Task: estimate the GGA-PBE result for La2FeAlO6 in P4/mmm.
Answer: density of states N(E) averaged over approximately E$_F$ ± 0.2 eV 0.277 states/eV per atom and spin polarization around the Fermi energy -57.63 %